When the (11-20) face of Al2Ga2PAs3 in R3m (thickness t = 3.9 Å) is calculated with LDA, the mean NN distance is 2.337 Å, the vertical distance between the film's topmost and bottommost nuclei is 2.514 Å and the minimum nearest-neighbour distance is 2.267 Å.
We ran PBE+D3(BJ) on a sheet of Sb2S3 in C2/m (2 layers) and found that its mean NN distance is 2.508 Å, its geometric thickness (center to center of the outermost atoms) is 15.62 Å and its average layer spacing d_avg is 9.008 Å.
We ran PBE on the (11-20) face of Ga2SbBi in R3m (thickness t = 9.0 Å) and found that its mean NN distance is 2.709 Å, its vertical distance between the film's topmost and bottommost nuclei is 7.510 Å and its minimum nearest-neighbour distance is 2.681 Å.
We ran PBE+D3(BJ) on a 2D form of In3TeSeS in Cm (1 layer thick) and found that its mean NN distance is 2.643 Å, its geometric thickness (center to center of the outermost atoms) is 5.894 Å, its lattice parameter a is 4.084 Å and its unit-cell parameter b is 21.05 Å.
We ran PBE on the (100) surface of CsVAs2Te7 in C2 (5.3 Å film) and found that its mean NN distance is 2.732 Å, its vertical distance between the film's topmost and bottommost nuclei is 4.259 Å and its minimum nearest-neighbour distance is 2.539 Å.
When the (001) face of MoW2 in I4/mmm (thickness t = 4.7 Å) is calculated with PBEsol, the mean NN distance is 2.645 Å, the vertical distance between the film's topmost and bottommost nuclei is 2.861 Å and the minimum nearest-neighbour distance is 2.645 Å.
We ran PBE on the (100) surface of Fe2CoNi in Imm2 (3.7 Å film) and found that its mean NN distance is 2.392 Å, its vertical distance between the film's topmost and bottommost nuclei is 2.403 Å and its minimum nearest-neighbour distance is 2.289 Å.
We ran PBE on the (100) face of ordered TiGe0.5Si1.5 in C2 (thickness t = 4.2 Å) and found that its mean NN distance is 2.472 Å, its vertical distance between the film's topmost and bottommost nuclei is 2.522 Å and its minimum nearest-neighbour distance is 2.421 Å.
When the (001) face of silicon-II (thickness t = 4.6 Å) is calculated with PBEsol, the mean NN distance is 2.409 Å, the vertical distance between the film's topmost and bottommost nuclei is 2.761 Å and the minimum nearest-neighbour distance is 2.373 Å.
We ran PBEsol on the (11-20) face of PbSi3C4 in P3m1 (thickness t = 6.5 Å) and found that its mean NN distance is 1.819 Å, its vertical distance between the film's topmost and bottommost nuclei is 6.669 Å and its minimum nearest-neighbour distance is 1.414 Å.
We ran PBE on the (100) face of AlNaGe in P4/nmm (thickness t = 10.5 Å) and found that its mean NN distance is 2.773 Å, its vertical distance between the film's topmost and bottommost nuclei is 8.650 Å and its minimum nearest-neighbour distance is 2.521 Å.
When the (001) face of TiSiGe in P2/c (thickness t = 6.0 Å) is calculated with PBEsol, the mean NN distance is 2.501 Å, the vertical distance between the film's topmost and bottommost nuclei is 5.172 Å and the minimum nearest-neighbour distance is 2.445 Å.
When the (10-10) face of anti-CdI2-type tantalum hemicarbide (thickness t = 8.0 Å) is calculated with PBEsol, the mean NN distance is 2.135 Å, the vertical distance between the film's topmost and bottommost nuclei is 6.696 Å and the minimum nearest-neighbour distance is 2.089 Å.
We ran PBE on the (010) face of ordered W0.75Mo0.25Si2 in Immm (thickness t = 11.8 Å) and found that its mean NN distance is 2.567 Å, its vertical distance between the film's topmost and bottommost nuclei is 10.32 Å and its minimum nearest-neighbour distance is 2.523 Å.
When the (010) surface of GeSiO4 in Cmmm (9.2 Å film) is calculated with PBEsol, the mean NN distance is 1.801 Å, the vertical distance between the film's topmost and bottommost nuclei is 8.434 Å and the minimum nearest-neighbour distance is 1.705 Å.
When the (10-10) face of MnNb in R-3m (thickness t = 6.0 Å) is calculated with PBE (remark: doubtful), the mean NN distance is 2.431 Å, the vertical distance between the film's topmost and bottommost nuclei is 5.050 Å and the minimum nearest-neighbour distance is 2.345 Å.